crystal & symmetry & system & method & remark & result \\
\hline
non-crystalline In–Ga–Zn oxide with [In]:[Ga]:[Zn] = 3:1:1 & - & O atom (bonded to 2 In and 1 Zn at 1.89 to 2.12 Å), pristine, quenched model 5 & HSE06 on r2SCAN geometries & such values missed their lab check; a learned potential made the glass; the sign means little, as η is near 1 & ¹⁷O quadrupolar coupling constant C_Q -5.50 MHz \\
Ru(10$\bar{1}$0) surface carrying 8.7 adsorbed bromine atoms per nm², with no termination before adsorption & - & removal of one surface atom as Ru(g), 0.92 nm² supercell & RPBE//r2SCAN+rVV10 & not checked against measurements; an upper bound; its electronic state is in doubt; r2SCAN+rVV10's magnetism here may be an artefact & ΔE$_{removal}$ at the most favorable site found, with any ligands drawn from the surface 6.46 eV \\
bare Co(0001) & - & N atom (bonded to N, and to 3 Co of the surface) of intact adsorbed N2O, coverage 1.19 per nm² & RPBE ΔSCF on r2SCAN+rVV10 geometries & at best metastable, as a reacted form is lower & N 1s core-level binding energy relative to E$_F$ (calibrated against one experimental peak) 397.83 eV \\
heavily doped ZnSe (F-43m) with 3.12% substitution of Se by N ([N] = 6.9×10²⁰ cm⁻³) & - & regularly spaced neutral dopants, constrained to the pristine r2SCAN cell, no SO coupling & r²SCAN & the same calculation in HSE06 missed its lab check & absorption-edge blueshift of the pristine host in the rigid-band approximation (RBA) at equivalent hole doping 0.272 eV; optical m* (undoped host, RBA, same hole density p) 0.695 m_e; unscreened plasma energy of the undoped host in the rigid-band approximation at the same hole concentration 1.17 eV \\
HfS$_2$ (P-3m1) with 2.08% of the S sites occupied by Cl (6.2×10²⁰ cm⁻³) & - & bulk layered material, ordered neutral dopants, lattice constants fixed at pristine r2SCAN+rVV10 values, SOC neglected & LAK on r2SCAN+rVV10 geometries & the same calculation in HSE06 missed its lab check & free-carrier optical mass for light polarised along c (rigid-band host, equal electron concentration) 3.81 m_e; rigid-band optical mass m*$_{opt}$ perpendicular to c of the undoped crystal at matched electron density 0.520 m_e \\
first transition state in the aqueous cleavage of the Sn-O bond of Sn(CH3)(OH)2-OSn(OH)2CH3 (a cluster model of a tin-oxo resist) by HF2⁻ & - & 3 further explicit waters, etchant at 1 mol/L, a path on which the metal first binds the new group; at this point: Sn-F forms and H transfer & B3LYP-D4/C-PCM & - & internuclear distance of the scissile Sn–O bond to the leaving group 2.258 Å; imaginary frequency (absolute value) 74 cm-1 \\
HfO2 & Pca21 & N on O's site, on the O site with 4 Hf neighbours at a mean 2.18 Å, net spin 0 μB at charge +5 and 1 μB at charge +4, in a metastable form at charge +4 & HISS & it has rearranged away from the named sites; one charge is never the lowest (negative U); an unsure charge correction; a lower structure may be missing; this method missed its lab check & charge-state transition level (5+/4+) referenced to the VBM 4.50 eV; charge-state transition level (5+/4+) under the CBM 2.47 eV \\
single W adatom on monolayer h-BN under 3% of biaxial tension & - & - & transition-state theory on HSE06//r2SCAN+rVV10 & the same calculation in r2SCAN+rVV10 missed its lab check on barriers; functionals disagree on its spin; the prefactor is assumed, and may be tenfold off; only a scale, as the barrier is under 3 kT & single-path hopping rate in the most favorable direction at 25 °C 3.3e+12 s⁻¹; single-path hopping rate in the most favorable direction at 100 °C 4.7e+12 s⁻¹; single-path hopping rate in the most favorable direction at 250 °C 7.6e+12 s⁻¹; single-path hopping rate in the most favorable direction at 400 °C 1.1e+13 s⁻¹ \\
monoclinic As2Se3 & P21/c & Ag on As's site, on the 4e site with 3 Se neighbours at a mean 2.42 Å & r2SCAN+rVV10 & - & nearest-neighbour Ag–Se distance, charge state +2 2.62 Å; off-centre displacement of the Ag atom at charge +2 2.05 Å; nearest-neighbour Ag–Se distance, charge state 0 2.63 Å; off-centre displacement of the Ag atom at charge 0 1.08 Å; nearest-neighbour Ag–Se distance, charge state -1 2.56 Å; off-centre displacement of the Ag atom at charge -1 0.17 Å \\
amorphous In-Ga-Zn oxide (In:Ga:Zn = 2:1:1) & - & O atom (bonded to 1 In, 1 Ga and 2 Zn; to 1 In, 1 Ga and 1 Zn without the defect; 3.44 Å from the defect) at interstitial H (charge -1; as a hydroxyl; nearest metals Ga at 2.4 Å, In at 2.5 Å, Ga at 2.7 Å, Zn at 2.7 Å and In at 2.7 Å) & r²SCAN & not checked against measurements; a learned potential made the glass; metals trap two of the electrons, and in HSE06 such forms are almost never as stable as charge +1; includes a lasting rearrangement of the glass; without the cell's charged background, about 0.2 eV higher per unit of positive charge; with the core hole its sign may differ & initial-state O 1s binding energy relative to the average for oxygen in the defect-free film -0.17 eV; O 1s BE shift (initial state only, same atom, defective minus pristine) -0.10 eV \\
gaseous GeOF & - & name: fluorooxogermanium & binary-encounter-Bethe (BEB) theory on G0W0 levels//ωB97X-D3(BJ) & not checked against measurements & total cross section for ionization by electron impact at 100 eV 5.76 Å²; total cross section for ionization by electron impact at 200 eV 4.89 Å²; total cross section for ionization by electron impact at 500 eV 3.04 Å²; total cross section for ionization by electron impact at 1000 eV 1.89 Å² \\
amorphous InGaZnO4 & - & O atom (bonded to 2 In and 1 Zn; 2.95 Å from the defect) at an O vacancy with one H 2.3 Å away (charge +1; as H on metal; the missing O was bonded to 1 In, 1 Ga and 2 Zn; the metals nearest to the vacant site are Ga at 2.0 Å, Zn at 2.2 Å, Zn at 2.4 Å, In at 3.0 Å and Ga at 3.1 Å) & r²SCAN & not checked against measurements; a learned potential made the glass; without the cell's charged background, about 0.2 eV higher per unit of positive charge; with the core hole its sign may differ & initial-state O 1s binding energy relative to the average for oxygen in the defect-free film -0.86 eV; O 1s BE shift (initial state only, same atom, defective minus pristine) 0.20 eV \\